{"compound": "Pd5CuIn2", "space_group": "Pbam", "system": "neutral missing In atom, 32-atom host supercell, chemical potentials taken from the elemental phases", "method": "PBEsol", "defect formation energy [eV]": 3.37}
{"compound": "Ca2CoPt3Si4", "space_group": "P-4m2", "system": "neutral Co-on-Si antisite (site 2 of 3), 30-atom host supercell, chemical potentials taken from the elemental phases", "method": "BEEF-vdW", "remark": "doubtful: it includes the strain energy of another functional's geometry", "defect formation energy [eV]": 1.11}
{"compound": "BaRuSbO6", "space_group": "P312", "system": "neutral Ba self-interstitial, 27-atom host supercell, chemical potentials taken from the elemental phases", "method": "MS-B86bl", "remark": "doubtful: it includes the strain energy of another functional's geometry", "defect formation energy [eV]": -3.00}
{"compound": "ScAuIn", "space_group": "P-62m", "system": "neutral missing Sc atom, 27-atom host supercell, chemical potentials taken from the elemental phases", "method": "r2SCAN+SOC", "remark": "doubtful: it includes the strain energy of another functional's geometry", "defect formation energy [eV]": 2.43}
{"compound": "In4Al3P7", "space_group": "R3m", "system": "neutral missing In atom (site 4 of 4), 42-atom host supercell, chemical potentials taken from the elemental phases", "method": "r2SCAN", "defect formation energy [eV]": 4.36}
{"compound": "TiCo2NiSi2", "space_group": "Pmn21", "system": "neutral Co vacancy (4-fold site), 24-atom cell, from the pure elements", "method": "LDA", "remark": "doubtful: it includes the strain energy of another functional's geometry", "defect formation energy [eV]": 1.65}
{"compound": "Ni5Sn", "space_group": "R32", "system": "neutral Sn-on-Ni antisite (next to 10 Ni and 2 Sn), 24-site supercell, μ_Ni at the Ni-rich limit", "method": "r2SCAN", "defect formation energy [eV]": 0.40}
{"compound": "Sc3PtGa5", "space_group": "P-62m", "system": "neutral Ga-on-Sc antisite, 27-atom host supercell, chemical potentials taken from the elemental phases", "method": "r2SCAN+SOC", "remark": "doubtful: it includes the strain energy of another functional's geometry", "defect formation energy [eV]": 2.56}
{"compound": "ScInGa2N4", "space_group": "C2/m", "system": "neutral missing N atom (next to 3 Ga, 1 In and 2 Sc), 32-atom host supercell, chemical potentials taken from the elemental phases", "method": "PET-OMat-S (machine-learned potential)", "defect formation energy [eV]": 2.06}
{"compound": "In4Ga4P7As", "space_group": "P1", "system": "neutral In vacancy (site 1 of 4), 32-atom cell, from the pure elements", "method": "PET-OMat-S (machine-learned potential)", "defect formation energy [eV]": 3.59}
{"compound": "La2Pd4As3Te", "space_group": "P-4m2", "system": "neutral As-on-Pd antisite (site 3 of 3), 30-atom host supercell, chemical potentials taken from the elemental phases", "method": "PBEsol", "defect formation energy [eV]": 1.63}
{"compound": "AgCuAl6", "space_group": "Fm-3m", "system": "neutral interstitial O, 32-atom host supercell, chemical potentials taken from the elemental phases", "method": "TM", "remark": "doubtful: it includes the strain energy of another functional's geometry", "defect formation energy [eV]": -3.53}
{"compound": "BaGeAs2O8", "space_group": "C2/m", "system": "neutral Ge interstitial, 36-atom cell, from the pure elements", "method": "PBEsol", "defect formation energy [eV]": 1.18}
{"compound": "Y2Zn6Ge3", "space_group": "P31m", "system": "neutral missing Ge atom, 33-atom host supercell, chemical potentials taken from the elemental phases", "method": "HSE06", "remark": "doubtful: it includes the strain energy of another functional's geometry", "defect formation energy [eV]": 1.54}
{"compound": "Ba2Pt3", "space_group": "C2/c", "system": "neutral missing Pt atom (site 1 of 2), 30-site supercell, μ_Ba at the Ba-rich limit", "method": "PBEsol", "defect formation energy [eV]": 0.47}
{"compound": "ScGeSbSe4", "space_group": "R3m", "system": "neutral missing Se atom (next to 3 Ge), 28-atom host supercell, chemical potentials taken from the elemental phases", "method": "rev-vdW-DF2", "defect formation energy [eV]": 2.41}
{"compound": "La2GaAl7", "space_group": "P-4m2", "system": "neutral La vacancy, 30-atom cell, from the pure elements", "method": "PBEsol", "defect formation energy [eV]": 3.26}
{"compound": "Ca2RhPdN", "space_group": "P4/mmm", "system": "neutral Ca-on-Pd antisite, 40-atom host supercell, chemical potentials taken from the elemental phases", "method": "PBEsol", "defect formation energy [eV]": 0.55}
{"compound": "La3Ga3Ge", "space_group": "Imm2", "system": "neutral missing Ga atom (next to 2 Ga), 35-atom host supercell, chemical potentials taken from the elemental phases", "method": "PET-OMAD-S (machine-learned potential)", "defect formation energy [eV]": 1.47}
{"compound": "LaAg3Zn2", "space_group": "P6/mmm", "system": "neutral missing Ag atom, 36-atom host supercell, chemical potentials taken from the elemental phases", "method": "r2SCAN+SOC", "remark": "doubtful: it includes the strain energy of another functional's geometry", "defect formation energy [eV]": 1.02}
{"compound": "TlMnSbI6", "space_group": "P312", "system": "neutral interstitial H, 27-atom host supercell, chemical potentials taken from the elemental phases", "method": "MACE-MPA-0 (machine-learned potential)", "defect formation energy [eV]": 0.98}
{"compound": "Ca4Mg", "space_group": "I4/m", "system": "neutral Mg-on-Ca antisite, 25-site supercell, μ_Ca at the Ca-rich limit", "method": "r2SCAN+D3(BJ)-ATM", "defect formation energy [eV]": 0.24}
{"compound": "CaRu2Zn2B", "space_group": "P4/mmm", "system": "neutral missing Ru atom, 24-atom host supercell, chemical potentials taken from the elemental phases", "method": "HSE06", "remark": "doubtful: it includes the strain energy of another functional's geometry", "defect formation energy [eV]": 2.21}
{"compound": "TaW3S7Se", "space_group": "Cm", "system": "neutral missing S atom (site 2 of 7), 24-atom host supercell, chemical potentials taken from the elemental phases", "method": "SevenNet-0 (machine-learned potential)", "remark": "doubtful: it includes the strain energy of another functional's geometry", "defect formation energy [eV]": 3.02}